[DD-RSH-CAM] cubic Lu2O3, vacant oxygen site (VO): zero phonon line (hole capture at charge +1) = 3.79 eV, relaxation energy (hole capture at charge +1) = 1.14 eV, mean phonon energy (hole capture at charge +1) = 48 meV, lower bound on the Huang Rhys factor (hole capture at charge +1) = 23.8, classical barrier to nonradiative capture (hole capture at charge +1) = 1.53 eV, emission peak if radiative (hole capture at charge +1) = 2.65 eV